Computed values

According to r2SCAN, interstitial O near the interface of SiO2 on Si0.75Ge0.25(001) strained to Si (1.8 Å deep in Si0.75Ge0.25 from interface 1, bonded to 2 Si in the 0 charge state and to 2 Si in the -2 state) (remark: one site in one model; one charge is only metastable; its rebonding leaves an atom further out short of a bond; its depth differs with its charge; the same calculation in HSE06 missed its lab check) has a -1/-2 trap level above the Si0.75Ge0.25 valence band edge of 0.80 eV.